r2SCAN+rVV10 predicts that a surface Al atom (bonded to 3 O and F, and to F of the adsorbate; 3.2 Å below the adsorbate-free surface's top heavy atom) beside reacted XeF2 (split into Xe (with no bond to the surface) and 2 × F (on Al)) on amorphous Al$_{2}$O$_{3}$ surface at a coverage of 7.2 F atoms per nm² (adsorbed at a surface density of 0.90 × 10¹⁴ per cm²) (remark: one small patch, and a learned potential made the glass; the surface is metastable, as it has a lower form; other products may be lower) has a smallest bonded Al–O distance of 1.71 Å, a maximum Al–O bond length of 1.86 Å, a bonded Al–F distance of 1.75 Å and an Al–F(ads) bond length of 1.78 Å.